the reaction Zn(C2H5)2* → Zn(C2H5)* + C2H5* on Mo(110) precovered with 3.6 C2H5 per nm², 1.12 nm² cell by RPBE//rev-vdW-DF2 (remark: the layer rearranges into a higher form than its reference, and a lower one may exist; the top lies below the separated reactants or products) → energy of the transition state relative to the gas-phase reactant 0.26 eV, energy of the transition state less that on the clean surface, both relative to the gas 0.79 eV
the reaction NH3* → NH2* + H* on Rh(211) precovered with 1.7 (EtCp) per nm², 1.78 nm² cell by rev-vdW-DF2 (remark: this method missed its lab check on clean surfaces' barriers; any barrier to entering the layer is left out) → energy of the transition state relative to the gas-phase reactant -0.04 eV